When O interstitial in 4:1:1 (In:Ga:Zn) amorphous In-Ga-Zn oxide (at a site where it rests at charge 0 as a peroxide ion, with O bonded to Ga at 1.94 Å, Zn at 2.11 Å, In at 2.47 Å, and O bonded to In at 2.25 Å, In at 2.29 Å, Fermi level at the conduction band minimum, against ½O2) is calculated with HSE06 (relaxed in HSE06) (remark: a learned potential made the glass; not checked against measurements, and a related check on crystals missed; one site in one model), the defect formation energy E^f[X^q] for q = 0 is 0.99 eV, the defect formation energy E^f[X^q] for q = -1 is 0.17 eV and the defect formation energy E^f[X^q] for q = -2 is -0.49 eV.
We ran r2SCAN on a free-standing (0001) nanofilm (thickness 0.72 nm) of tantalum mononitride (P-6m2) (5 atomic layers thick, Ta-terminated top and bottom, top side covered with 6.7 ordered O adatoms per nm², current in the [11-20] direction at 300 K) (remark: not checked against measurements; a slightly lower magnetic state may exist) and found that its ballistic-limit G/W (chemical potential shift Δμ = -0.2 eV) is 8.53 G₀/nm, its ballistic-limit G/W (chemical potential shift Δμ = -0.1 eV) is 8.54 G₀/nm, its ballistic-limit G/W (chemical potential shift Δμ = +0.1 eV) is 6.61 G₀/nm and its ballistic-limit G/W (chemical potential shift Δμ = +0.2 eV) is 5.57 G₀/nm.
When an O atom (neighbours Ga at 1.82 Å (which has 4 O), Zn at 1.87 Å (4 O), Zn at 1.98 Å (4 O); 2.62 Å from the defect) at interstitial H (charge 0; as H on metal; nearest metals Zn at 1.8 Å, Zn at 1.8 Å, Zn at 3.4 Å, Zn at 3.4 Å and Ga at 3.5 Å) in amorphous InGaZnO4 of low density (5.53 g/cm³) is calculated with LAK on r2SCAN geometries (remark: a learned potential made the glass; this form is never the stable one in HSE06), the ¹⁷O a_iso is -27.6 MHz, the principal value of A(¹⁷O) with the smallest magnitude is -14.2 MHz, the ¹⁷O hyperfine principal value (intermediate in magnitude) is -14.3 MHz and the ¹⁷O hyperfine coupling Azz (largest-magnitude principal value) is -54.2 MHz.
We ran r2SCAN+rVV10 + transition-state theory with a kT/h prefactor on V_O near the a-Al2O3/bixbyite-In2O3(001) interface (0.0 Å into the bixbyite In2O3 from interface 1, total charge 0, reaction: the O vacancy + H2 → 2 H on its cations) (remark: one path at one site in one model; not checked against measurements) and found that its lg(kf/s⁻¹), ZPE-corrected, at 125 °C is 3.4, its lg(kf/s⁻¹), ZPE-corrected, at 400 °C is 7.5, its decadic logarithm of the ZPVE-corrected rate constant of the reverse reaction in s⁻¹ at 125 °C is 2.0 and its decadic logarithm of the ZPVE-corrected rate constant of the reverse reaction in s⁻¹ at 400 °C is 6.7.
When a Ga dangling bond back-bonded to three N atoms near the SiO2/GaN(1-100) interface (0.7 Å into the GaN from interface 1, total charge 0, reaction: Ga• + H2 → Ga-H + H) is calculated with LC-ωPBE (remark: one path at one site in one model; a doubtful saddle; no saddle lies above both ends; not checked against measurements), the forward barrier height is 0.81 eV.
We ran HSE06 at r2SCAN's lattice on the (C_O + N_O) complex in monoclinic hafnium dioxide (P2_1/c) (charge state +2, 3-fold coordinated O site, C1 symmetry) and found that its C–N bond length at the defect is 1.233 Å.
When NH2 adsorbed on the fluorinated α-Al2O3(0001) surface with a bridging F density of 15.3 nm⁻² (molecular adsorption, coverage 0.73 nm⁻²) is calculated with HSE06-D3//r2SCAN+rVV10 (remark: not checked against measurements), the adsorption energy E_ads (negative = exothermic) is -0.13 eV.
We ran r2SCAN+rVV10 on Y-doped antipolar orthorhombic Pbca ZrO2 with 6.25% Y on the cation sites and 1.56% charge-compensating O vacancies on the O sites (fully relaxed, single Zr30Y2O63 SQS) and found that its effective coordination of Y atoms is 6.4, its average first-shell bond length of Y is 2.258 Å, its effective coordination of Zr atoms is 6.7, its average first-shell bond length of Zr is 2.147 Å, its effective coordination of O atoms is 3.4 and its average first-shell bond length of O is 2.150 Å.
We ran HSE06 on r2SCAN geometries on a Ga atom (neighbours O at 1.87, 1.90, 1.93, 1.98 and 2.02 Å; nearest metal Ga at 2.86 Å; 4.14 Å from the defect) at an O vacancy (charge +1; the missing O was bonded to 2 Ga; nearest metals Ga at 1.7 Å, Ga at 1.9 Å, Ga at 2.6 Å, In at 3.3 Å and In at 3.6 Å) in amorphous In-Ga mixed oxide with a molar In-to-Ga ratio of 1:2 (remark: not checked against measurements; a learned potential made the glass; this method's Ga and In couplings were 30 to 70% too small in two measured radicals; the isotropic part lacks core polarization; this form is never the stable one in HSE06) and found that its isotropic ⁶⁹Ga hyperfine interaction A_iso is 35.0 MHz, its smallest-magnitude principal value of the ⁶⁹Ga hyperfine tensor is 32.6 MHz, its ⁶⁹Ga hyperfine tensor eigenvalue of second-largest magnitude is 32.8 MHz and its ⁶⁹Ga hyperfine principal value (largest in magnitude) is 39.6 MHz.
When an O atom (bonded to 2 Si at 1.62 Å with an angle of 132°; 3.2 Å from the defect's centre; 4.8 Å into the amorphous SiO2 from the interface) at interstitial H (charge -1; 3.8 Å into the amorphous SiO2 from the interface) in a stack of Si(001) with an overlayer of SiO2 (model 2) is calculated with HSE06 ΔSCF (remark: atoms' shifts narrowly missed their lab check; one small model of the interface), the O 1s binding energy shift relative to the average inside the defect-free amorphous SiO2 is -0.55 eV.
When the reaction H* + H* → H2(g) (recombinative desorption) at the two atoms of one dimer (Si-H and C-H) on H-covered Si(001)-2×1 (2.36 nm² supercell) is calculated with rev-vdW-DF2//r2SCAN+rVV10 (remark: not checked against measurements), the reaction energy including product desorption is 2.08 eV, the energy of reaction to the adsorbed products (desorption not included) is 2.04 eV and the energy of desorption of the gaseous product is 0.04 eV.
We ran transition-state theory on rev-vdW-DF2//r2SCAN+rVV10 on the reaction N-H* + RuO4 → N-RuO3(OH)* on TiN(111), with a full layer of NH in the places of the next N (0.93 nm² cell, gas at 10 Pa) (remark: this method missed its lab check on sticking probabilities; a structure isn't fully relaxed; includes a rearrangement of the surface) and found that its Arrhenius activation energy of the surface reaction starting from the adsorbed state at 250 °C is 0.81 eV, its base-10 logarithm of the unimolecular rate constant from the adsorbed state in s⁻¹ at 250 °C is 4.4 and its log₁₀ of the forward reaction rate per surface site (s⁻¹) at 250 °C, back reaction ignored is 4.0.